Simulation summary

compound; case; functional; remark; core-electron binding energy shift ΔCEBE of In 3d from the In mean in the defect-free film [eV]
reduced-density amorphous InGaZnO4 (ρ = 4.75 g cm⁻³); "In atom (neighbours O at 2.07, 2.08, 2.09, 2.26 and 2.49 Å; nearest metal Ga at 3.21 Å; 2.81 Å from the defect) at interstitial H (charge +1; as a hydroxyl; nearest metals In at 2.7 Å, In at 2.8 Å, Zn at 2.9 Å, In at 3.2 Å and In at 3.6 Å)"; LAK ΔSCF on r2SCAN geometries; "not checked against measurements; a learned potential made the glass; includes a lasting rearrangement of the glass; without the cell's charged background, about 0.2 eV higher per unit of positive charge"; 0.48